Formula & Space group & Functional & Frequency of the highest polar LO mode [cm^-1] \\
\hline
SrCuF6 & P-1 & r2SCAN and HSE06 & 656 \\